Simulation summary

DFT (LDA) predicts that Cu3Au-type CrPt3 (biaxially strained by +1.5% in the (001) plane) has a calculated bandgap energy of 0.0 eV.
HISS gives CuGePS in R3m (+2.25% shear strain between [1-100] and [11-20]) (remark: doubtful) a calculated bandgap energy of 0.8 eV.
HSE03+SOC gives Ta4C in I41/amd, No. 141 (in the unit cell of V4C) a calculated bandgap energy of 0.0 eV.
DFT-HSE06 gives Mg5STe4 in I-4, No. 82 a calculated bandgap energy of 3.3 eV.
DFT-HSE06 predicts that cubic BaMoO3 (-3% strain along the [111] axis, no transverse cell relaxation) has a calculated bandgap energy of 0.0 eV.
MS0 gives SnGe in R-3m, No. 166 a calculated bandgap energy of 0.0 eV.
HISS gives MnIn in P6/mmm, No. 191 a calculated bandgap energy of 0.0 eV.
DFT-PBEsol gives AgZn3InTe5 in P1, No. 1 a calculated bandgap energy of 0.7 eV.
r2SCAN+D3(BJ) gives 1T-VSe2 in P-3m1 (+2% uniaxial strain along [0001]) a calculated bandgap energy of 0.0 eV.
DFT-HSE06 gives CsTlTiF6 in P312, No. 149 a calculated bandgap energy of 5.3 eV.
DFT-r2SCAN gives HfTa2Nb2 in C2/m, No. 12 (in the unit cell of TiTa2Nb2) a calculated bandgap energy of 0.0 eV.
DFT-HSE06 predicts that Pd2In in Fd-3m, No. 227 has a calculated bandgap energy of 0.0 eV.
DFT-r2SCAN predicts that BaAg2SiS2Te2 in C2, No. 5 ((001)-plane biaxial strain: +2.4%, cell clamped out of plane) has a calculated bandgap energy of 1.2 eV.
evGW0@r2SCAN predicts that Cs2SF4Cl2 in I4/m, No. 87 has a calculated bandgap energy of 5.0 eV.
PBEsol+U predicts that BaMnZnF6 in P312, No. 149 has a calculated bandgap energy of 3.3 eV.
In the lab, Cu3Pd (Fm-3m) shows a band gap of 0 eV (a metal, no gap). HSE12s gives Cu3Pd in R-3m a calculated bandgap energy of 0.0 eV.
DFT-HSE06 predicts that Y3AgAuIn in I4/mmm, No. 139 has a calculated bandgap energy of 0.0 eV.
DFT-HSE06 gives GaBNP in P3m1 (-3% biaxial strain in the (10-10) plane) a calculated bandgap energy of 1.4 eV.
PBE0 gives Mg4SSe2Te in P-4m2, No. 115 a calculated bandgap energy of 3.5 eV.
CAM-B3LYP gives MgZn3Se4 in R3m, No. 160 a calculated bandgap energy of 5.0 eV.
DFT-HSE06 predicts that V3Ag in Pm-3n, No. 223 has a calculated bandgap energy of 0.0 eV.
HSE06+D3(BJ) predicts that La3H3I2ClBr3 in Cm, No. 8 has a calculated bandgap energy of 4.5 eV.
mTASK predicts that Rb2AuBr in R3m, No. 160 (in the unit cell of Rb2AuI) has a calculated bandgap energy of 5.5 eV.
mTASK gives Na2ThAs2 in P-3m1 (+2.4% biaxial strain in the (11-20) plane, other dimensions held) a calculated bandgap energy of 2.4 eV.